Simulation summary

| crystal | symmetry | case | method | remark | result |
|---|---|---|---|---|---|
| orthorhombic hafnium(IV) oxide | Pca21 | Ta-on-Hf substitution, net magnetization 1 μB (q = -2), 0 μB (q = -3), metastable geometry for q = -3 | HISS | one charge is never the lowest (negative U); a lower electronic state was found; such values missed their lab check | emission FWHM at 0 K for hole capture in charge state -3 0.39 eV |
| diamond cubic elemental silicon | Fd-3m | interstitial Al atom, total magnetic moment 1 μB for q = +2 and 0 μB for q = +1 | HSE | such values missed their lab check | emission linewidth at 0 K for electron capture by the +2 charge state 0.04 eV; emission FWHM at 0 K for hole capture in charge state +1 0.04 eV |
| beta-trisilicon tetranitride | P63/m | Bi-on-Si substitution, net magnetization 1 μB (q = 0), 0 μB (q = -1), metastable geometry for q = -1 | HISS | one charge is never the lowest (negative U); such values missed their lab check | emission linewidth at 0 K for electron capture by the 0 charge state 0.48 eV; emission FWHM at 0 K for hole capture in charge state -1 0.50 eV |